DFT results

With DFT-r2SCAN, we obtain for hexagonal Sc3Pd2Al3Ga in P-6 (remark: doubtful: the cell and its end members may not have kept one structure) a mixing enthalpy with respect to P-6 Sc3Pd2Ga4 and P-6 Sc3Pd2Al4 of -50.96 meV/atom.
With DFT (LDA), we obtain for Sc3Pd2Al2Ga2 in Pm (remark: doubtful: it includes the strain energy of another functional's geometry) a mixing enthalpy with respect to P-6 Sc3Pd2Ga4 and P-6 Sc3Pd2Al4 of -19.41 meV/atom.